{"formula": "polar Pca2₁ phase of ZrO2 with 3.12 cat.% Be and compensating vacancies on 1.56% of O sites", "case": "coherently strained (001) film, +2% biaxial, disorder represented by one Zr31BeO63 quasirandom cell, single ferroelectric domain, 1-axis long, 3-axis parallel to the fluorite-referenced polarization", "xc": "LDA", "remark": "not checked against measurements", "elastic stiffness coefficient c44 (Voigt notation) [GPa]": 76, "elastic stiffness coefficient c55 (Voigt notation) [GPa]": 62, "elastic stiffness coefficient c66 (Voigt notation) [GPa]": 96}
{"formula": "(2×2)-O_hcp/Ru(0001) at θ_O = 0.25", "case": "surface Ru atom (bonded to O and 9 Ru, and to Ga of the adsorbate; 1.1 Å below the adsorbate-free surface's top heavy atom; one of 3 alike) beside reacted GaMe3 (split into CH3Ga (on Ru) and 2 × CH3 (on Ru)), coverage = 0.99/nm2", "xc": "RPBE ΔSCF on r2SCAN+rVV10 geometries", "remark": "its lab check passed, but had no case like this; other products may be lower", "binding energy of the Ru 3d5/2 photoemission line (zero at the Fermi level, calibrated using one measured line) [eV]": 279.88, "ΔE_B(Ru 3d5/2) relative to the substrate line [eV]": -0.11}
{"formula": "the gas-phase dissociative electron attachment e⁻ + SiMeBr → SiBr + CH3⁻", "xc": "r2SCAN-D4//ωB97X-D3(BJ)", "remark": "not checked against measurements", "minimum energy thermochemically required for the reaction at 0 K [eV]": 2.98}
{"formula": "La,Al-codoped polar orthorhombic (Pca2_1) ZrO2 with La on 6.25% and Al on 6.25% of the cation sites and compensating vacancies on 3.12% of the O sites", "case": "fully relaxed at zero stress, one Zr28La2Al2O62 special quasirandom structure, uniform switching path that exchanges the polar and spacer layers", "xc": "r2SCAN+rVV10", "remark": "this method missed its lab check; the polar phase is strongly distorted; includes an atom's hop to another site; real films switch at far lower fields", "theoretical intrinsic coercivity from the steepest slope of the polarization-reversal path, forward [MV/cm]": 9.5, "backward intrinsic coercive field (maximum-slope estimate from the switching path) [MV/cm]": 9.9}
{"formula": "gas-phase dissociative ionization e⁻ + SbCl2(NHMe) → SbCl2 + NHMe⁺ (rearranged) + 2 e⁻", "xc": "r2SCAN-D4//ωB97X-D3(BJ)", "remark": "not checked against measurements", "minimum energy thermochemically required for the reaction at 0 K [eV]": 8.63}
{"formula": "gas-phase dissociation Ni(CO)2(thf)⁺ → Ni(CO)(thf) + CO⁺", "case": "thf: tetrahydrofuran", "xc": "ωB97M-V//ωB97X-D3(BJ)", "remark": "not checked against measurements; the double hybrid and the other functionals disagree", "dissociation energy at 0 K [eV]": 9.22}
{"formula": "polar orthorhombic (Pca21) HfO2 with Y on 6.25% of the cation sites and compensating vacancies on 1.56% of the O sites", "case": "(001) film at 0% biaxial strain, one quasi-random Hf30Y2O63 cell, single domain, axis 1 the long one and 3 along the polarization as counted from fluorite", "xc": "r2SCAN+rVV10", "remark": "not checked against measurements", "elastic stiffness coefficient c11 (Voigt notation) [GPa]": 388, "elastic stiffness coefficient c22 (Voigt notation) [GPa]": 398, "elastic stiffness coefficient c33 (Voigt notation) [GPa]": 393, "elastic stiffness coefficient c23 (Voigt notation) [GPa]": 131, "elastic stiffness coefficient c13 (Voigt notation) [GPa]": 119, "elastic stiffness coefficient c12 (Voigt notation) [GPa]": 153}
{"formula": "zinc-blende GaAs", "case": "point defect Cu_Ga, lowest-energy configuration for each charge state", "xc": "r2SCAN", "principal value of the isotropic elastic dipole tensor, P, for q = -2 and E_F = E_VBM (positive = expansive) [eV]": -1.9}
{"formula": "Gd,Ge-codoped polar orthorhombic (Pca2_1) Hf0.5Zr0.5O2 with Gd on 6.25% and Ge on 3.12% of the cation sites and compensating vacancies on 1.56% of the O sites", "case": "fully relaxed, one Zr15Hf14Gd2GeO63 SQS, uniform switching through the tetragonal P4_2/nmc structure", "xc": "HSE06 on r2SCAN+rVV10 geometries", "remark": "not checked against measurements", "ΔE_sw (switching barrier) [meV per formula unit]": 38.5}
{"formula": "gas-phase reaction [ZnMe2]2 → 2 ZnMe2", "xc": "ωB97M-V//PBE0-D3(BJ)", "remark": "not checked against measurements; the dimer is a loose pair", "ΔH_298K of dissociation [kJ mol⁻¹]": 8.0, "reaction Gibbs energy, Δ_rG, at T = 298 K and p = 1 bar [kJ mol⁻¹]": -27, "reaction Gibbs energy, Δ_rG, at T = 500 K and p = 1 bar [kJ mol⁻¹]": -56, "reaction Gibbs energy, Δ_rG, at T = 700 K and p = 1 bar [kJ mol⁻¹]": -86}
{"formula": "Ir(C2H4)2(acac) adsorbed on Ir(211)", "case": "acac: acetylacetonate", "xc": "detailed balance with unit sticking on optB88-vdW//rev-vdW-DF2", "remark": "the same calculation in rev-vdW-DF2 missed its lab check on binding energies", "log10 k_des (s⁻¹) at 200 °C": -13.1, "log10 k_des (s⁻¹) at 300 °C": -7.3, "log10 k_des (s⁻¹) at 400 °C": -3.2}
{"formula": "Cu", "sg": "Fm-3m, #225", "case": "unsupported 2.27-nm-thick nanosheet with (111) faces, made, 11 monolayers", "xc": "RPBE on rescaled r2SCAN geometries", "remark": "this method missed its lab check on elements' work functions", "work function [eV]": 4.57}
{"formula": "a 6-atom Au cluster on bare TiC(100)", "case": "lowest heaped or upright form", "xc": "r2SCAN+rVV10", "r_min(Au-Au) within the cluster [Å]": 2.63, "minimum distance to surface C atoms [Å]": 2.07, "net atomic charge summed over the cluster, Bader method [e]": -0.64, "Hirshfeld-partitioned net spin moment on the supported cluster [μ_B]": 0.0, "cluster–support adhesion energy, E_adh (gas-phase cluster fixed in the adsorbed geometry as reference, positive for binding) [eV]": 9.06}
{"formula": "pristine (0001) facet of Co", "case": "ordered monolayer of the alkyne C10H18 (R-C≡CH → RCC* + ½ H2, R = octyl), areal density 3.81 nm⁻², 1-molecule supercell", "xc": "BEEF-vdW on rev-vdW-DF2 geometries", "remark": "not checked against measurements; uncertain by about 0.2 μB", "Δμ_spin of the ferromagnetic slab (coated − uncoated) [μB per molecule]": -1.2}
{"formula": "oxygen vacancy in amorphous In–Ga–Zn–O (In:Ga:Zn = 10:1:1)", "case": "average over O sites having 3 In–O bonds", "xc": "r2SCAN", "remark": "a learned potential made the glass; not checked against measurements", "ΔE vs the average O site for the +2 charge state [eV]": -0.12}
{"formula": "gaseous HfCl3(O2CH)", "case": "name: trichloro(formato)hafnium", "xc": "r2SCAN-D4//ωB97X-D3(BJ)", "remark": "not checked against measurements", "IE_v [eV]": 10.85, "adiabatic ionization energy [eV]": 10.40, "electron affinity (vertical) [eV]": 0.72, "adiabatic electron affinity E_ea [eV]": 0.99, "first VDE of the corresponding monoanion [eV]": 2.53}